Simulation summary

Crystal	Space group	Case	Functional	Result	measured
ZrSnS4	-	sheet, +1.6% uniaxial strain in its plane, at right angles to a shortest lattice vector	r2SCAN	resulting in-plane strain in the transverse direction -0.302 %	-
wurtzite gallium(III) arsenide	P6_3mc, hexagonal	-	r2SCAN	me* 0.05 m_e	GaAs (phase not stated): electron mass = 0.07 m_e (2.5e+18 carriers per cm³, 4.2 K, Shubnikov-de Haas effect)
PbSn	Pm-3m	-	PBEsol	ΔEf 0.04 eV per atom	-
Ge2Si	P3m1	-0.75% uniaxial strain along [11-20]	PBEsol	cell parameter a 3.960 Å; cell parameter along the c axis 19.39 Å; crystallographic density Dx 4.394 g/cm^3; mean NN distance 2.409 Å; shortest center-to-vertex distance in the Si coordination polyhedron 2.393 Å; maximum distance from Si to its first-shell neighbors 2.418 Å	-